Calculated properties

We ran HSE06 on r²SCAN geometries on an O atom (bonded to 2 In and 1 Ga; 3.18 Å from the defect) at an O vacancy with one H 2.0 Å away (charge -1; as H on metal; the missing O was bonded to 1 In and 2 Ga; the metals nearest to the vacant site are In at 1.5 Å, Ga at 2.0 Å, Ga at 2.6 Å, Zn at 3.3 Å and Ga at 3.4 Å) in amorphous In-Ga-Zn oxide (In:Ga:Zn = 2:3:1) (remark: such values missed their lab check; a learned potential made the glass; it may ionize in a larger cell; metals trap two of the electrons, and in HSE06 such forms are almost never as stable as charge +1) and found that its C_Q(¹⁷O) is 5.60 MHz.

When gaseous MnCp(CO)(CNMe)⁺ (sextet, cation of: carbonyl(cyclopentadienyl)(methyl isocyanide)manganese) is calculated with ωB97M-V//ωB97X-D3(BJ) (remark: a ground state's spin is unsure), the E_elec(S = 3/2) − E_elec(S = 5/2) is 0.00 eV.

When a Si atom (bonded to 2 H and 2 N, and to O of the surface) of intact adsorbed SiH2(NEt2)2 on surface-hydroxylated m-HfO₂(1̄11) (2.3 OH_t and 2.3 OH_br per nm²) (coverage 0.57 per nm²) is calculated with PBEsol ΔSCF on r²SCAN+rVV10 geometries (remark: not checked against measurements), the ΔEB(Si 2p3/2) referenced to Si bonded to 2 H and 2 N in gas-phase SiH2(NEt2)2 is -0.45 eV.

We ran RPBE//r²SCAN+rVV10 on the reaction Ga* + Cl* + Hacnac(g) → Ga(acnac)* + HCl(g) (acnac = 4-iminopent-2-en-2-olate) at a top Ga atom (originally bonded to 3 N and 2 Cl) on GaN(0001), with three Cl for every four top Ga atoms (1.05 nm² cell) (remark: not checked against measurements; the polar slab has an unscreened field) and found that its ligand-uptake reaction energy is 1.37 eV.

When the surface reaction ZrBr₄* + AlCl₃* → AlBrCl₃* + ZrBr₃* on Al-terminated D0_23-ZrAl₃(110) is calculated with harmonic transition-state theory on optB88-vdW//rev-vdW-DF2 (remark: the same calculation in rev-vdW-DF2 missed its lab check on barriers; a lower path, on which other bonds change too, may exist; a reactant or product has no intact minimum), the log10 of the forward rate constant in s⁻¹ at 200 °C, per site at unit coverages is -11.0, the log10 of the forward rate constant in s⁻¹ at 300 °C, per site at unit coverages is -6.8 and the log10 of the forward rate constant in s⁻¹ at 400 °C, per site at unit coverages is -3.9.

When the Hᵢ defect in rutile TiO₂ [No. 136] (net spin 0 μB at charge +1 and 1 μB at charge 0) is calculated with HSE06 + one-dimensional multiphonon theory (remark: depends on the cell's size; from an extrapolated curve; other routes probably dominate; such values missed their lab check badly, and real capture can be far faster), the direct MPE electron capture cross section at 300 K (initial charge +1) is 4.2e-17 cm², the direct MPE electron capture cross section at 150 K (initial charge +1) is 9e-18 cm², the direct MPE electron capture cross section at 450 K (initial charge +1) is 8.7e-17 cm², the electron capture coefficient Cn at 300 K by direct multiphonon capture, initial charge state +1 is 5.2e-10 cm³/s and the Eσ for electron capture near 300 K, initial charge state q = +1 is 0.05 eV.

When a bismuth-for-aluminum substitution in α-aluminium fluoride [R-3c, #167] is calculated with DD-RSH-CAM (remark: a further charge may be stable), the minimum stable charge state is -4 e.

When the reaction Rh(EtCp)(chd)(g) + 13 HCOOH(g) → Rh(s) + 26 CO(g) + 43/2 H2(g) (chd: 1,3-cyclohexadiene) is calculated with ωB97M-V with measured sublimation enthalpies (remark: this method missed its lab check), the reaction enthalpy at 298 K is 20.24 eV.

We ran r²SCAN+rVV10 on the etch step (*Si)2CH2 + H(g) → (*Si)CH3 + *Si• (H• breaking the C-Si back bond, from the C side; once the site has reacted with 1 H2) on H-terminated 4H-SiC(0001̄) (one H per surface C atom) (0.98 nm² cell) (remark: on the hexagonally stacked one of this polytype's two terraces) and found that its bond length d_C–H in the product for the bond formed in the reaction is 1.10 Å.

When an initially bare amorphous Al₂O₃ slab with 5.4 O/nm² removed and 2 Br added in place of each (1.11 nm² cell) is calculated with r²SCAN+rVV10 (remark: a rebuilt layer, which a real surface needn't reach; one patch of a glass that a learned potential made; the slab may be too thin), the average Bader charge before modification on lifted surface Al bonded to 1 added Br is 2.57 e, the mean Bader charge on the modified surface, lifted Al bonded to 1 added Br is 2.54 e, the mean interatomic distance r(Al–O) in the unmodified structure for back bonds that remain intact when surface Al binds 1 added Br and is lifted is 1.767 Å and the mean intact Al–O back-bond length after modification for a raised surface Al atom bound to 1 added Br is 1.805 Å.

We ran HSE06 on r²SCAN geometries on an O atom (neighbours In at 2.16 Å (which has 3 O), In at 2.20 Å (5 O), In at 2.21 Å (6 O), In at 2.44 Å (5 O); 2.79 Å from the defect) at an O vacancy with one H 3.3 Å away (charge 0; as H on metal; the missing O was bonded to 1 In and 2 Zn; the metals nearest to the vacant site are In at 2.0 Å, In at 2.0 Å, In at 2.6 Å, In at 2.7 Å and In at 3.8 Å) in amorphous In-Zn oxide (In:Zn = 2:1) (remark: not checked against measurements; a learned potential made the glass; it may ionize in a larger cell; this form is never the stable one in HSE06) and found that its isotropic hyperfine interaction constant of the ¹⁷O nucleus is -43.4 MHz, its smallest-magnitude principal value of the ¹⁷O hyperfine tensor is -33.0 MHz, its ¹⁷O HFC tensor principal value of intermediate magnitude is -33.5 MHz and its ¹⁷O hyperfine tensor eigenvalue of greatest magnitude is -63.8 MHz.

When the etch step (*Ge)3GeCl + HF(g) → (*Ge)2GeClF + *GeH (HF breaking the Ge-Ge back bond) on Ge(111), with one H on each top Ge atom (1.25 nm² cell) is calculated with rev-vdW-DF2//r²SCAN+rVV10 (remark: not checked against measurements), the reactant adsorption energy before reaction (negative means binding) is -0.28 eV and the reaction energy with the separated reactants as the zero of energy is 0.59 eV.

We ran ωB97X-D3(BJ) on the reactant complex of the gas-phase protolysis Co(Me-amd)2 + HCOOH → Co(Me-amd)(HCOO) + HMe-amd (quartet; HMe-amd: N,N'-dimethylacetamidine, Me-amd: N,N'-dimethylacetamidinate) and found that its relative entropy at 298 K and 1 bar (vs. separated reactants) is -152.6 J/(mol K), its net Hirshfeld charge on the first reactant moiety is 0.10 e and its α minus β electron population on the first reactant's atoms is 3.00.

When an S vacancy near the interface of an amorphous Al₂O₃ layer on a MoS₂ monolayer (1.5 Å into the monolayer MoS2 from interface 1) is calculated with TASK (remark: one site in one model; shallow levels aren't counted; a broken-symmetry spin state), the equilibrium charge state at EF = E_VBM of monolayer MoS₂ is 0.00 e and the most stable charge state for EF at the CBM of single-layer MoS₂ is -1 e.

When O at the Σ19 (116)[1-10] symmetric tilt grain boundary in bcc W (interstitial, 3.23 solute atoms per nm²) is calculated with r2SCAN meta-GGA, the closest O-W approach is 2.03 Å, the Q_Bader of solute O is -1.27 e and the solute-induced expansion normal to the boundary (relative to the clean boundary) is 0.23 Å.

When a free-standing 0.65 nm thick (11-20) film of MoP [P-6m2] (4 atomic layers, with 5.6 F atoms/nm² adsorbed in an ordered layer on the top face, 300 K, current along [1-100]) is calculated with PBEsol on rescaled r²SCAN geometries (remark: not checked against measurements), the G_ball/W (ΔEF = -0.2 eV) is 2.40 G₀/nm, the G_ball/W (ΔEF = -0.1 eV) is 2.09 G₀/nm, the G_ball/W (ΔEF = +0.1 eV) is 0.977 G₀/nm and the G_ball/W (ΔEF = +0.2 eV) is 2.27 G₀/nm.

When an In atom (bonded to 5 O at 2.05 to 2.30 Å) in amorphous In-Ga oxide (In:Ga = 3:1) (defect-free, quenched sample 5) is calculated with r2SCAN meta-GGA (remark: such values missed their lab check, which had only other elements; a learned potential made the glass; the sign means little, as η is near 1), the C_Q(¹¹⁵In) is -300 MHz and the EFG asymmetry parameter η is 0.92.

When TS-2 of the water attack cleaving the Si–Si bond in Si(OH)₃-SiH₂SiH₃, a silicon cluster model, in aqueous solution (3 further explicit waters, in pure water, associative path; at this point: Si-Si breaks and H transfer) is calculated with B3LYP-D4/C-PCM, the Si–Si distance to the leaving group is 3.008 Å and the magnitude of the imaginary wavenumber is 120 cm-1.

When an O atom (bonded to 1 In and 2 Ga; 2.82 Å from the defect) at interstitial H (charge -1; as H on metal; nearest metals Zn at 1.7 Å, In at 1.9 Å, Zn at 2.5 Å, Ga at 2.9 Å and In at 3.2 Å) in non-crystalline In–Ga–Zn oxide with [In]:[Ga]:[Zn] = 5:1:3 is calculated with r2SCAN meta-GGA (remark: such values missed their lab check; a learned potential made the glass; usually not the lowest form at this charge), the C_Q(¹⁷O) is 5.67 MHz and the EFG asymmetry parameter η is 0.51.

When the Si(Ir) defect in IrAl [No. 221] is calculated with PBEsol on r²SCAN geometries (remark: not checked against measurements), the defect formation energy of dissolved Si, chemical potentials fixed by bulk Si and bulk Ir is 2.91 eV.

We ran r²SCAN+rVV10 on a single Os atom adsorbed on clean InAs(110) (remark: this method missed its lab check on metal adatoms; one such structure, met by chance) and found that its E_ads (free-atom reference) after it has entered or rearranged the surface is -5.035 eV.

When Ru at the coherent interface of Ir(111) with Ru(0001) (substituting for Ir 3.3 Å from the interface plane, one solute atom per 0.77 nm², matched at 1:1 surface cells, rotated by 0°, Ru strained by 0.5% and 0.5%) is calculated with r2SCAN meta-GGA (remark: not checked against measurements; an idealized interface, with no sites tried inside the Ru), the E_seg relative to a substitutional site in bulk Ir (negative if bound) is 0.05 eV.

We ran rev-vdW-DF2 on the band of the Al-N stretch of NH bonded to Al and Hf (mixed with the bend of NH bonded to Al and Hf; twist of NH2 bonded to Al and Hf; one mode per cell) at the reacting site before the step N-H* + N-Hf(NH2)3* → (N)2Hf(NH2)2* + NH3 (earlier: HfCl4 binds at N-H and loses Cl as HCl, then NH3 replaces the grafted group's Cl with NH2, releasing HCl (three times)) on AlN(10-10), with one NH2 on each top Al and one H on each top N (0.9 nm² cell) (remark: not checked against measurements) and found that its surface-normal component of the infrared intensity per cell is 47 km/mol.

When the decomposition of chemisorbed or physisorbed CH₃CHCH₃ to surface-bound CH₃CHCH₂ and H on N/Ti-terminated TiN(100) is calculated with r²SCAN+rVV10//rev-vdW-DF2 (remark: not checked against measurements), the reaction energy with each species adsorbed separately is 0.80 eV.